At the harmonic transition-state theory on r2SCAN+rVV10//rev-vdW-DF2 level, the reaction MoO2(acac)2* → MoO2(CH3C(O)CC(CH3)O)(acac)* + H* on Mo(110) precovered with 9.1 NH per nm² (1.75 nm² cell, acac: acetylacetonate) (remark: the same calculation in rev-vdW-DF2 missed its lab check on clean surfaces' barriers; the layer has a lower arrangement that the search missed; the layer rearranges into a higher form than its reference, and a lower one may exist; any barrier to entering the layer is left out; may be too fast, as any rise to the separated fragments isn't counted) shows a decadic logarithm of the reactive sticking coefficient at 300 °C in the absence of blocking by the layer of 0.0.